1. gaseous YH(NEtMe)2⁻, doublet, anion of: bis(ethylmethylamido)hydridoyttrium: ωB97X-D3(BJ) Hirshfeld charge q(Y) 0.12 e, Hirshfeld partial charge on the terminal hydrogen bound to the central yttrium -0.30 e, least positive Hirshfeld charge on one ethylmethylamido ligand -0.41 e, most positive Hirshfeld charge on one ethylmethylamido ligand -0.40 e, spin population (Hirshfeld) of the yttrium atom 0.87, Hirshfeld spin on the terminal H bound directly to the central Y 0.01
2. nitrogen on the oxygen site with added fluorine near the interface of a-SiO2 on a-InGaZnO4, distance from interface 1 into the amorphous InGaZnO4: 3.0 Å: r2SCAN meta-GGA (remark: one site in one model; one charge is only metastable; the glass itself may hold the carrier; includes a wider rearrangement of the stack; an unsure charge correction; its depth differs with its charge; the same calculation in HSE06 missed its lab check) (+6/+4) charge transition level above the a-InGaZnO4 VBM -0.78 eV, (+4/-2) charge transition level above the a-InGaZnO4 VBM 1.63 eV
3. clean W(110), band of the S-C stretch of CH2 bonded to C and S (one mode per cell) at the reacting site after the step EtSH → SEt* + H* (EtSH dissociates at a bond to H), lateral cell size 1.1 nm²: DFT (PBEsol) (remark: the product may have lower forms) avg. bond length (stretching bonds) 1.845 angstrom
4. layered hexagonal (held flat) AlN with Mg on 25% of the cation sites and Hf on 25% of the cation sites, with the dopants filling adjacent basal planes in turn, unstrained Al24Mg12Hf12N48 supercell: HSE06 on r2SCAN+rVV10 geometries (remark: not checked against measurements) valence-band maximum relative to that of the wurtzite phase, aligned at the anions -0.15 eV, conduction band edge position relative to the wurtzite conduction band edge, aligned at the anions -0.05 eV
5. wurtzite ZnS with Cd on 50% of the cation sites, stress-free, one quasi-random Zn24Cd24S48 cell, uniform polarization reversal through the layered hexagonal structure: r2SCAN meta-GGA (remark: the same calculation in r2SCAN+rVV10 missed its lab check; real films switch at far lower fields) Ec (intrinsic, max. path slope, forward) 31.0 MV/cm, intrinsic coercive field from the maximum slope of the switching path, backward 31.1 MV/cm
6. tetragonal HfSiO4 (I4_1/amd), Fe_Hf, most favourable atomic arrangement for each defect charge: r2SCAN meta-GGA (remark: the spin is unsure; the supercell may bias an open shell's anisotropy; not checked against measurements) lowest eigenvalue of the elastic dipole tensor in charge state 0 (positive for lattice expansion) -4.8 eV, second-largest principal component of the elastic dipole tensor for charge state 0 (positive if the defect expands the lattice) -4.8 eV, largest principal value of the elastic dipole tensor in charge state 0 (positive for lattice expansion) -1.1 eV
7. amorphous In-Ga-Zn oxide (In:Ga:Zn = 2:3:1), O atom (bonded to 2 In, 1 Ga and 1 Zn; 3.91 Å from the defect) at an O vacancy (charge +2; the missing O was bonded to 1 In and 2 Ga; nearest metals Ga at 1.9 Å, In at 2.0 Å, Ga at 2.2 Å, In at 2.9 Å and Ga at 3.6 Å): HSE06 on r2SCAN geometries (remark: such values missed their lab check; a learned potential made the glass; includes a lasting rearrangement of the glass) ¹⁷O QCC (C_Q) 3.22 MHz
8. alpha-quartz SiO2 (P3_221), Cd_Si, charge +1, spin 3/2, about C1 symmetry, nucleus: O with 1 Si at 1.67 Å and 1 Cd at 2.36 Å, 2.78 Å from the atom with the most spin, mean of 2 alike: r2SCAN on HSE06 geometries (remark: a lower, rearranged state exists) eQV_zz/h at the ¹⁷O nucleus -13.2 MHz, spin density integrated over the atom's Voronoi cell 0.812 electrons
9. gas-phase dissociation BMe2(NiPr2) → BMe2 + NiPr2: PBE0-D3(BJ)//ωB97X-D3(BJ) (remark: not checked against measurements) D_0 4.90 eV
10. anatase (TiO2), (N_O + N_O) complex, charge +1, spin 1/2, about Cs symmetry, nucleus: Ti with 4 O at 1.84 to 1.93 Å and 2 N at 1.90 to 2.23 Å, 2.23 Å from the atom with the most spin: DD-PBE0 on HSE06 geometries (remark: hardly checked against measurements for such a metal; this charge is never the stable one; the orbital term is left out, and may be large) axial component of the ⁴⁷Ti hyperfine tensor, (A∥ − a_iso)/2 0.44 MHz
11. 4H-SiC (P6_3mc), (Ge_Si + O_C) complex, most favourable atomic arrangement for each defect charge: HSE06 hybrid DFT (remark: its two charges lie on unlike sites or axes; not checked against measurements) (+/0) defect level above the top of the valence band 2.18 eV, dε(+1/0)/dP, referenced to the VBM 9 meV/GPa, shift per unit pressure of the (+1/0) trap depth measured from the conduction band edge, EC − ET -7 meV/GPa
12. (001)-oriented polar orthorhombic Hf0.5Zr0.5O2 (space group Pca2_1) between short-circuited (110)-oriented tungsten electrodes, N = 8 cation planes, ordered solid solution, bcc W coherently strained to the film, abrupt single-domain slab, polarization measured from cubic Fm-3m fluorite, P along bottom→top, one O atom inserted between cation planes 3 and 4 from the bottom, one O per 79 Å² in-plane, neutral cell, planes indexed from the interface the polarization points away from: r2SCAN+rVV10 (remark: not checked against measurements) band shift ΔE in cation layer 1 (defective minus pristine, Fermi levels aligned) 0.01 eV, band shift ΔE in cation layer 2 (defective minus pristine, Fermi levels aligned) -0.04 eV, band shift ΔE in cation layer 3 (defective minus pristine, Fermi levels aligned) -0.06 eV, band shift ΔE in cation layer 4 (defective minus pristine, Fermi levels aligned) -0.07 eV, band shift ΔE in cation layer 5 (defective minus pristine, Fermi levels aligned) 0.00 eV, band shift ΔE in cation layer 6 (defective minus pristine, Fermi levels aligned) 0.01 eV
13. a-Ga-Zn-O (cation ratio Ga:Zn = 1:2), Zn atom (bonded to 4 O; 3.59 Å from the defect) at an O vacancy (charge 0; the missing O was bonded to 1 Ga and 3 Zn; nearest metals Zn at 1.4 Å, Ga at 1.7 Å, Zn at 1.9 Å, Zn at 2.4 Å and Zn at 3.4 Å): LAK on r2SCAN geometries (remark: such values missed their lab check; a learned potential made the glass) zinc-67 quadrupolar coupling C_Q 22.9 MHz
14. elementary step NH2* → NH* + H* at the Al/Ru-terminated (110) surface of RuAl: r2SCAN+rVV10//rev-vdW-DF2 (remark: not checked against measurements; the slab's lower magnetic state isn't used) ΔE of reaction with adsorbates at infinite separation -0.70 eV
15. zinc-blende ZnSe (F-43m), Ga on Zn's site, charge +1, no free-carrier scattering: PBEsol (partly with r2SCAN force constants) + T-matrix and Boltzmann transport (remark: the same calculation in r2SCAN missed its lab check on dopants that give free carriers; the defect's scattering is probably a little low) lattice thermal conductivity (LTC) with 1 × 10^17 defects/cm^3 at T = 300 K 18.2 W/m-K, κ_lat(300 K) at a defect concentration of 1×10¹⁸ cm⁻³ 18.1 W/m-K, lattice thermal conductivity at 300 K for a defect concentration of 1 × 10¹⁹ cm⁻³ 18.1 W/m-K, 300 K lattice thermal conductivity at a defect density of 1E20 cm-3 17.2 W/m-K, κph (T = 300 K, n_def = 1 × 10²¹ cm⁻³) 13.4 W/m-K
16. interstitial H in amorphous In-Sn-Zn oxide (In:Sn:Zn = 3:1:2), 145-atom sample no. 5: HISS + transition-state theory with r2SCAN prefactors (remark: a learned potential made the glass; the activation energy is too high, to judge by measurements on In-Ga-Zn oxides) Ea of defect diffusion in charge state +1, 100–400 °C 1.35 eV, log10 of the pre-exponential factor of the diffusion coefficient in cm²/s, q = +1, from 100 to 400 °C -0.9
17. isolated F adatom on the bare TaC(100) surface: rev-vdW-DF2 (remark: not checked against measurements) energy of adsorption from the free atom (negative for stable adsorption) -5.479 eV
18. freestanding (011)-oriented ZrO2 thin film 6 cation layers thick, cut from the ferroelectric orthorhombic Pca2_1 phase, uncapped clean surfaces, c-axis polar: r2SCAN+rVV10 (remark: not checked against measurements; it may have no barrier to the lower form; only metastable) average bond length of 2-fold coordinated O at the negative polar surface 2.01 angstrom, average net Bader charge of O with 2 cation neighbors at the P− surface -1.25 e, average bond length of 3-fold coordinated O at the negative polar surface 2.12 angstrom, average net Bader charge of O with 3 cation neighbors at the P− surface -1.32 e
19. a-In-Zn-O (cation ratio In:Zn = 5:1), In atom (bonded to 6 O; 2.61 Å from the defect) (the lower in shift of 2 such) at interstitial H (charge -1; as a hydroxyl; nearest metals Zn at 2.5 Å, In at 2.6 Å, In at 2.6 Å, In at 2.7 Å and In at 3.1 Å): r2SCAN meta-GGA (remark: not checked against measurements; a learned potential made the glass; it may ionize in a larger cell; metals trap two of the electrons, and in HSE06 such forms are almost never as stable as charge +1; includes a lasting rearrangement of the glass; without the cell's charged background, about 0.2 eV higher per unit of positive charge; with the core hole its sign may differ) initial-state ΔBE(In 1s) vs. the In mean in the defect-free film 0.04 eV, initial-state indium 1s core-electron binding energy minus that of the same atom without the defect 0.08 eV
20. adsorbate-free hexagonal La2O3(0001), C atom (in C4F3; bonded to 2 C, and to La of the surface) of reacted hexafluorobutadiene (split into 3 × F (on La) and C4F3 (on La and O)), adsorbed at an areal density of 0.83/nm²: r2SCAN ΔSCF on r2SCAN+rVV10 geometries (remark: its lab check passed, but had no case like this; other products may be lower; a little less sure, as it converged slowly) C 1s core ionization energy (relative to the vacuum level of the surface with no adsorbate, calibrated using one experimental peak) 289.17 eV
21. clean Ru(0001), band of the skeletal bend at CH bonded to two C and Ru (mixed with the antisymmetric Ru-C stretch of CH bonded to two C and Ru; the 3rd highest in wavenumber of 4 such; 2 modes per cell) at the reacting site after the step RuCp2 → C10H9Ru* + H* (RuCp2 dissociates at a C-H bond of a ring), lateral cell size 1.0 nm²: r2SCAN+rVV10 (remark: not checked against measurements; the product may have lower forms) absolute IR intensity A per cell (E-field perpendicular to the surface) 0.1 km/mol
22. ferroelectric LiTaO3 (R3c), Pt_Ta: r2SCAN with HSE06 band edges 0–0 transition energy for electron capture starting from charge state 0 3.63 eV, dFC (electron capture, initial charge state 0) 0.72 eV, mean energy of the phonons coupled to electron capture by a center of charge 0 82 meV, lower bound on the Huang–Rhys factor S for electron capture in charge state 0 8.8, classical barrier for nonradiative electron capture in the 0 charge state 2.92 eV, full width at half maximum of the emission band at 300 K for electron capture at charge 0 0.60 eV
23. monoclinic Al7BN8 (Cm), Si_i, atomically ordered alloy: HSE06 hybrid DFT (remark: a lower state may be missing; a charge may not be stable; the host's gap may be too narrow; not converged with the cell's size; this method missed its lab check) (+/0) defect level above the top of the valence band 3.61 eV, (+/0) defect level below the bottom of the conduction band 1.44 eV, (0/−) defect level above the top of the valence band 3.70 eV, (0/−) defect level below the bottom of the conduction band 1.35 eV
24. a-In–Ga–Zn–O with cation ratio In:Ga:Zn = 1:4:1, O atom (bonded to 3 Ga; 3.60 Å from the defect) at interstitial H (charge -1; as H on metal; nearest metals Ga at 1.7 Å, Ga at 1.8 Å, Ga at 2.7 Å, Ga at 2.9 Å and Zn at 3.2 Å): r2SCAN meta-GGA (remark: such values missed their lab check; a learned potential made the glass; usually not the lowest form at this charge) ¹⁷O QCC (C_Q) 5.43 MHz, electric-field-gradient (EFG) asymmetry η 0.19